When Ru migration by the vacancy mechanism in IrAl in Pm-3m (starting from Ru on Al's site and a vacancy of Al, whose lowest pair has Ru moved to Ir's site) is calculated with optB86b-vdW on r2SCAN geometries (remark: the same calculation in r2SCAN missed its lab check; an upper bound), the extrinsic diffusion activation energy (fixed vacancy concentration) is 1.86 eV.
When an O vacancy near an interface of the Hf0.5Zr0.5O2/SiO2/Si(001) stack (0.2 Å into the Si from interface 4, the lower (001) face of Si against SiO2, at a site bonded to 2 Si) is calculated with TASK (remark: one site in one model; the same calculation in HSE06 missed its lab check), the defect effective U parameter centered on charge state -1 is -1.31 eV.
We ran LAK on r2SCAN geometries on an O atom (bonded to 3 In; 3.54 Å from the defect) at an O vacancy holding one H (charge -1; as H on metal; the missing O was bonded to 3 In and 1 Ga; nearest metals Ga at 1.7 Å, In at 1.9 Å, In at 2.4 Å, In at 2.5 Å and In at 3.6 Å) in amorphous In-Ga oxide (In:Ga = 3:1) (remark: such values missed their lab check; a learned potential made the glass; it may ionize in a larger cell; metals trap two of the electrons, and in HSE06 such forms are almost never as stable as charge +1) and found that its ¹⁷O quadrupolar coupling constant C_Q is 5.21 MHz.
We ran r2SCAN ΔSCF on r2SCAN+rVV10 geometries on a surface Hf atom (bonded to 6 O, and to O of the adsorbate; 1.6 Å below the adsorbate-free surface's top heavy atom) beside reacted CoCp(CO)2 (turned into C7H7CoNO2 (with NH2 from the slab, on Hf)) on aminated monoclinic HfO2(001), with 3.8 bridging NH2 and 3.8 bridging OH per nm² (coverage 0.95 per nm²) (remark: its lab check passed, but had no case like this; the surface is metastable, as it has a lower form; its calibration, in a metal, may not carry over; other products may be lower; less sure, as electrons probably drifted into a level that the hole pulls down; less sure for a transition metal in a compound) and found that its Hf 4f7/2 binding energy (referenced to the vacuum level of the adsorbate-free surface, calibrated to one measured line) is 20.82 eV.